At the SOGGA level, C54 TiGe2 (Fddd) shows a formation energy of -0.6 eV per atom. According to PBEsol+D4, AlInGaBAs₄ (#6) has a formation energy of -0.1 eV per atom.